Computed values

HSE06 predicts that the Si¹⁺–Si¹⁺–O pathway for silicon migration (entry 61, Si–Si distance of 2.31 Å and Si–O–Si angle of 150°) in model A of the interface between (110) silicon and SiO₂ strained by -0.1% has a formation energy relative to the atom in crystalline Si of 4.45 eV and an energy change in the hop of -2.20 eV.